Computed values

| Formula | Symmetry | Case | experiment | Theory | Remark | Result |
|---|---|---|---|---|---|---|
| GeP (germanium monophosphide) | R3m | - | - | DFT (LDA) | - | electronic density of states near the Fermi level (within about 0.2 eV) 0.094 states/eV per atom |
| Au₂Tl₂I₃Br₅ | P1 | - | - | hybrid DFT (HSE06) | - | calculated energy band gap 1.03 eV |
| Hf₃TaV₂ | P4mm | - | - | hybrid DFT (HSE06) | - | electronic density of states near the Fermi level (within about 0.4 eV) 0.883 states/eV per atom; mixing energy relative to Ta₂V and Hf₂V in the P4/nmm structure 58.34 meV atom⁻¹ |
| NiSc₂SiO₆ | R-3 | - | - | DFT (PBEsol) | - | net spin moment 0.20 Bohr magnetons per atom |
| MgZn2STeSe | C2 | - | - | DFT (r2SCAN) | - | conduction-band effective mass 0.17 m_e |
| KRhO2 | P63/mmc | - | - | PET-OMAD-S (machine-learned potential) | without LO-TO splitting | highest Γ-point phonon frequency 526 cm^-1 |
| Sc₂SnP | Cmcm | in the Sc₂GaP lattice | - | DFT (r2SCAN) | - | mean distance to the closest neighbouring atom 2.564 angstrom; average of the 9 shortest interatomic distances from the Sn site 2.896 angstrom |
| B₅P₂As₂Sb | R3m | - | - | DFT (PBEsol) | - | elastic-constant Debye temperature T_D 704.2 K |
| BaRhCoP₂ | I-4m2 | - | - | DFT (LDA) | - | electronic density of states near the Fermi level (within about 0.2 eV) 0.867 states/eV per atom |
| MoNiGa | I4mm | - | - | MACE-MPA-0 (machine-learned potential) | - | cell volume per atom 13.5 Å³/atom |
| CaAg₂Se₂ | P-3m1 | - | - | DFT (PBEsol) | - | conduction-band effective mass 0.08 m_e |
| InGaAl₃P₅ | R3m | - | - | DFT (PBEsol) | - | E_form -0.45 eV atom⁻¹ |
| Sr₂Cr₃As₂O₂ | I-4m2 | - | - | DFT (LDA) | - | net spin moment 0.37 Bohr magnetons per atom |
| BaSiCl4F2 | I4/mmm | - | - | DFT (PBEsol) | - | E_form -2.22 eV atom⁻¹ |
| AgGaSe2 | P-4m2 | +0.8% uniaxial strain along [110] | - | DFT (r2SCAN) | - | strain energy 0.127 meV atom⁻¹; uniaxial tensile stress (negative in compression) 0.224 GPa |
| ZrNb2Mo3 | P4/mmm | - | - | DFT (PBEsol) | - | incompressibility 201 GPa |
| Be₃As₂ (beryllium arsenide) | P6₃/mmc | - | - | r²SCAN+D4 | - | softest optical mode frequency at q = 0 (negative if unstable) -251.8 cm^-1; direction-averaged optical dielectric constant 9.870; long-wavelength refractive index n_∞ averaged over polarisation directions 3.142; birefringence Δn (n_e − n_o) 0.257 |
| La₂ZnSi | Pmc2₁ | - | - | r²SCAN+SOC | - | electronic density of states near the Fermi level (within about 0.2 eV) 0.958 states/eV per atom |
| Pd₅Pt | Cmmm | - | - | SevenNet-0 (machine-learned potential) | - | softest optical mode frequency at q = 0 (negative if unstable) 72.88 cm^-1 |
| rock-salt BaTe | Fm-3m | - | - | hybrid DFT (HSE06) | - | calculated energy band gap 2.35 eV |
| SrPbHf₂O₆ | Imm2 | uniaxially strained by +2% along [001] | - | HLE17 | - | calculated direct band gap 4.317 eV |
| In2AlP3 | P63mc | - | - | r²SCAN+D3(BJ)-ATM | - | cell volume per atom 23.7 Å³/atom |
| Sc₅C₃N | P6₃mc | - | - | DFT (r2SCAN) | without LO-TO splitting | highest Γ-point phonon frequency 701 cm^-1 |
| Ta2SiGe3 | C2 | - | - | DFT (r2SCAN) | - | average of the 10 shortest interatomic distances from the Ta site 2.795 angstrom |
| Mg₂Sc₂MoWO₈ | C2/m | - | - | LC-ωPBE | not the ground state | net spin moment 0.00 Bohr magnetons per atom |
| MnFe₂Al₃ | Cmmm | - | - | DFT (LDA) | doubtful: it includes the strain energy of another functional's geometry | E_form -0.23 eV atom⁻¹ |
| Ba₃Lu₂O₆ | I4/mmm | - | - | r²SCAN+D3(BJ)-ATM | - | hole effective mass (harmonic mean over directions) 1.560 m_e |
| wolframite nickel tungsten oxide | - | - | band gap = 2.97 eV (wolframite) | r²SCAN+rVV10 | not the ground state | calculated energy band gap 1.67 eV |
| Sr2CuInO3S | P4/nmm | - | - | hybrid DFT (HSE06) | - | softest optical mode frequency at q = 0 (negative if unstable) -50.76 cm^-1 |
| Zn₅SeTe₄ | R3m | - | - | PET-OMat-S (machine-learned potential) | - | cell volume per atom 28.4 Å³/atom |
| NaBaP | P4/nmm | - | - | DFT (LDA) | - | calculated direct band gap 0.450 eV |
| LaGdGa₂Al₆ | Amm2 | - | - | PBEsol+SOC | - | electronic density of states near the Fermi level (within about 0.4 eV) 0.678 states/eV per atom; largest atomic spin magnetic moment 6.709 μ_B; largest single-atom μ_orb (magnitude) 0.144 μ_B; mixing energy relative to LaGaAl₃ and GdGaAl₃ in the I4mm structure 3.177 meV atom⁻¹ |